DFT results

DFT-HSE06 predicts that interstitial H near the interface of SiO2 on relaxed Si0.25Ge0.75(001) (in a-SiO2, 1.0 Å from interface 2, nearest neighbours 1 Ge + 1 Si (q = +1) and 1 Si (q = -1)) (remark: one site in one model; its depth differs with its charge; this method missed its lab check) has a transition level above valence band of Si0.25Ge0.75 (+1/-1) of 0.49 eV, a transition level below conduction band of Si0.25Ge0.75 (+1/-1) of 0.34 eV, a transition level above valence band of amorphous SiO2 (+1/-1) of 4.88 eV and a transition level below conduction band of amorphous SiO2 (+1/-1) of 2.59 eV.